wurtzite-stannite copper zinc germanium sulfide [Pmn2₁, No. 31], platinum on the copper site, 1 in 8 / r2SCAN / net magnetic moment of the simulation cell (spin only) 1 μB / maximum local spin moment 0.339 μB
strontium tellurate [P2/c, No. 13], (001) face, 10.6 Å film / PBEsol+D3(BJ) / electron affinity 3.99 eV
Pb₅CdS₆ [P3̄m1, No. 164], (101̄0) face, 10.7 Å film / HSE06 / computed band gap 1.42 eV
Ti4Nb2CN5 [C2/m] / r2SCAN / cell length a 10.13 Å / b-axis length 3.039 Å / lattice constant c 8.632 Å
Ti3B3N [Cmcm], (001) surface, 7.5 Å film / LDA (remark: doubtful: it includes the strain energy of another functional's geometry) / surface formation energy 3.79 J m-2
Cu₃SbSe₄ [I4̄2m, No. 121], lead on the copper site (site 2 of 2), 16.7% Pb / optB88-vdW / electronic DOS in a window of about ±0.4 eV centered on the Fermi energy 0.553 states/eV per atom
Ta₄V₂C₃ [P3m1, No. 156], neutral tantalum vacancy (site 2 of 4), 36-atom cell / r2SCAN / mean outward relaxation of the nearest neighbours around the defect 0.040 Å / maximum atomic displacement in the host lattice 0.077 Å
Pd3ZnIn2 [P4/mmm], (101) surface, 6.0 Å film / PET-MAD-S 1.6 (machine-learned potential) / surface formation energy 1.26 J m-2
ScFe4Ga [F-43m], neutral Sc vacancy, 24-atom cell / HSE06 / electronic DOS in a window of about ±0.4 eV centered on the Fermi energy 0.478 states/eV per atom / degree of spin polarisation around E_F -20.72 % / net magnetic moment of the simulation cell (spin only) 43.37 μB / maximum local spin moment 3.008 μB
BaBe₂ZnB₂O₆F₂ [P3̄, No. 147], nitrogen on the oxygen site, 16.7% N / HSE06 / cell length a 4.583 Å / lattice constant c 8.121 Å / mean distance between the dopant and the closest atom 1.454 Å / ΔV/V (per-atom volumes) 5.083 %
NiSn [P6/mmm, No. 191], (101̄1) face, 11.4 Å film / r2SCAN / surface formation energy 1.17 J m-2
La3Ag2Al7 [R-3m], neutral Al-on-Ag antisite, 48-atom cell / r2SCAN+D4 / electronic DOS in a window of about ±0.4 eV centered on the Fermi energy 0.359 states/eV per atom
TiNb₂Si₆ [C222, No. 21] / r2SCAN+SOC / electronic DOS in a window of about ±0.4 eV centered on the Fermi energy 0.268 states/eV per atom
Ba₂HfTe₄ [P2₁/m, No. 11], vanadium on the hafnium site, 1 in 4 / PBEsol / substitutional energy 1.70 eV
pyrochlore-type lanthanum zirconate, antimony on the zirconium site, 1 in 8 / PBEsol / net magnetic moment of the simulation cell (spin only) 1 μB / maximum local spin moment 0.193 μB
Ti2NbRh3 [P4/mmm], (110) surface, 6.2 Å film / PBEsol / electronic DOS in a window of about ±0.2 eV centered on the Fermi energy 0.895 states/eV per atom
BaVAsO₆ [P312, No. 149] / HISS / conduction-band effective mass 1.11 m₀
Ca₃Mg₇Zn₂ [C2/m, No. 12], neutral hydrogen interstitial, 36-atom cell / LDA (remark: doubtful: the cell, or its vacuum, may be too small for this result) / electronic DOS in a window of about ±0.4 eV centered on the Fermi energy 0.542 states/eV per atom
TaMo₂S₃Se₃ [Cm, No. 8], freestanding sheet, 2 layers / r2SCAN+rVV10 / electronic DOS in a window of about ±0.2 eV centered on the Fermi energy 0.339 states/eV per atom
Y3AsS2 [P-3m1], (10-10) surface, 13.6 Å film / HSE06 / computed band gap 0.00 eV
BaCuSeF [P4/nmm], (100) surface, 6.2 Å film / r2SCAN+SOC (remark: doubtful: it includes the strain energy of another functional's geometry) / surface formation energy 0.53 J m-2
InAl₃PAs₃ [R3m, No. 160] / HISS / computed band gap 2.38 eV
LaLuO3 [P-6m2] / PBEsol / cell length a 6.065 Å / lattice constant c 3.086 Å / mass density 6.113 g/cm3 / nearest-neighbor distance averaged over all atoms 2.288 Å / mean interatomic distance between lutetium and its 6 nearest neighbouring atoms 2.257 Å
LiFeC₂O₆ [R3̄, No. 148], nitrogen on the oxygen site, 1 in 24 / PBEsol (remark: not the ground state) / substitutional energy 3.54 eV
Ga₂Ge₂O₇ [C2/m, No. 12], (010) face, 8.5 Å film / PBEsol / VBM depth below vacuum 7.91 eV
Cr₂Pd₉Sb [P4/mmm, No. 123], neutral antimony-on-palladium antisite defect (site 1 of 4), 24-atom cell / PBEsol / electronic DOS in a window of about ±0.4 eV centered on the Fermi energy 0.979 states/eV per atom / degree of spin polarisation around E_F 42.23 % / maximum local spin moment 2.911 μB
BaMg₂Ga₆ [Immm, No. 71], potassium on the barium site, 1 in 4 / SOGGA / electronic DOS in a window of about ±0.4 eV centered on the Fermi energy 0.338 states/eV per atom
U₂Cu₄As₅ [I4/mmm, No. 139], (101) face, 11.7 Å film / PBEsol / surface formation energy 1.23 J m-2
ScGaMgO4 [R3m], Ag substituting for Mg, 1 in 4 / r2SCAN / net magnetic moment of the simulation cell (spin only) 0.999 μB / maximum local spin moment 0.430 μB
SrMgZn₂ [R3̄m, No. 166], (112̄0) face, 4.6 Å film / r2SCAN / electronic DOS in a window of about ±0.2 eV centered on the Fermi energy 0.901 states/eV per atom
RbAuS₂O₈ [P1̄, No. 2], neutral oxygen vacancy (site 1 of 4), 36-atom cell / HSE06 / mean outward relaxation of the nearest neighbours around the defect -0.470 Å / maximum atomic displacement in the host lattice 1.394 Å
Cu₂HgGeSSe₃ [Cm, No. 8], (010) face, 8.0 Å film / HSE12s / computed band gap 2.00 eV